Simulation summary

Crystal; Symmetry; Case; lab value; Theory; Remark; Result
ordered In2S2Te0.5Se0.5; #44; -; -; LDA; -; mean atomic volume 29.3 Å^3/atom
ordered Mg0.5Cd0.5SiS3; #146; -; -; MACE-MPA-0 (machine-learned potential); -; "transverse acoustic velocity v_T in polycrystalline form 2.786 km s⁻¹; Debye characteristic temperature from elastic data 350.3 K"
YSc2AlN4; #6; -; -; r2SCAN; -; electron band mass 0.76 m_e
monoclinic Cu2SiS3; -; +1.5% (001) biaxial strain; -; r2SCAN; without LO-TO splitting; ω_max(Γ) 540 cm⁻¹
Ca4N2BrI; R-3m; -; -; PBEsol; -; Debye characteristic temperature from elastic data 371.3 K
Ta2NbSi2; #127; -; -; HSE06; without LO-TO splitting; ω_max(Γ) 480 cm⁻¹
WAl2; #63; -; -; LDA; doubtful: it includes the strain energy of another functional's geometry; ΔE_f -0.10 eV atom⁻¹
Ge5Sb3; #221; -; -; MACE-MPA-0 (machine-learned potential); -; mean atomic volume 23.5 Å^3/atom
CaAg2GeS4; #23; -; -; HSE06; -; mean atomic volume 22.4 Å^3/atom
Na4BaP2; R-3m; -; -; optB88-vdW; -; mean atomic volume 25.2 Å^3/atom
Li2AlInSe4; I-4; -; -; r2SCAN+D4; -; electron band mass 0.30 m_e
EuCoGe3; #107; -; -; r2SCAN; -; "density of states within about 0.2 eV of the Fermi energy 0.710 states/eV per atom; spin polarisation of the electronic states near the Fermi level 53.50 %; largest single-site spin moment (m_max) 6.747 μ_B"
Sc3Rh2Pt; #123; -; -; r2SCAN; -; ΔE_f -1.17 eV atom⁻¹
SnSi4Ge2C; #6; -1% (001) biaxial strain; -; AM05; -; density of states within about 0.2 eV of the Fermi energy 0.134 states/eV per atom
HfTi2Sn; #47; -; -; PET-MAD-S 1.6 (machine-learned potential); -; K_0 105 GPa
CaO; #186; -; CaO (phase not stated): smallest direct gap 6.88 eV (2 K, at X); LDA; -; calculated minimum direct band gap 3.644 eV
SiSe2; I-42d; -; -; PBEsol; -; "elastic modulus C44 26.68 GPa; maximum zone-centre vibrational frequency of the computational cell 442.9 cm⁻¹; isotropic Poisson ratio (VRH) 0.226; polycrystalline longitudinal elastic wave velocity v_l 3.270 km s⁻¹; transverse acoustic velocity v_T in polycrystalline form 1.946 km s⁻¹; Debye characteristic temperature from elastic data 218.1 K"
BeZnSeTe; R3m; +4.5% uniaxial strain along [1-100]; -; PBEsol; -; mean atomic volume 22.7 Å^3/atom
NbSn2; #140; -; -; r2SCAN+D3(BJ)+SOC; -; ΔE_f -0.11 eV atom⁻¹
ordered Sc0.5In0.5N; #115; -; -; rSCAN; -; calculated minimum direct band gap 2.298 eV
BeMg2ZnSeTe3; #38; -; -; LDA; doubtful: it includes the strain energy of another functional's geometry; ΔE_f -0.64 eV atom⁻¹
SrPt3Si2; #191; -; -; revTPSS; -; mean atomic volume 17.3 Å^3/atom
Cd2PtAg; #123; -; -; PET-MAD-S 1.6 (machine-learned potential); -; "G_VRH 29.75 GPa; modulus of elasticity (Hill average) 80.59 GPa; elastic modulus C11 133.0 GPa; elastic modulus C12 64.77 GPa; elastic modulus C13 82.87 GPa; elastic modulus C33 105.4 GPa"
Al6PAs5; #156; -; -; PBEsol; -; electron band mass 0.41 m_e
Sr2TiGeO6; #225; -; -; HISS; doubtful; electron band mass 1.46 m_e
ordered InAs0.6Sb0.4; #160; -; -; PET-MAD-S 1.6+D3(BJ) (machine-learned potential); without LO-TO splitting; ω_max(Γ) 222 cm⁻¹
Zr5NbC2N4; #38; -; -; r2SCAN; -; density of states within about 0.4 eV of the Fermi energy 0.501 states/eV per atom
Y2NiAg; Amm2; -; -; PBEsol; -; lowest optical phonon frequency at Γ (imaginary shown as negative) 99.89 cm⁻¹
BaSr2In4O9; #155; -; -; SevenNet-l3i5 (machine-learned potential); -; ΔE_f -1.98 eV atom⁻¹
KNa2ZnH5; #71; -; -; WC; -; mean atomic volume 12.9 Å^3/atom
CsNaS; #194; -; -; HSE06; -; calculated bandgap energy 3.14 eV
MnCo2Sn3; #65; -; -; PBEsol; without LO-TO splitting; ω_max(Γ) 271 cm⁻¹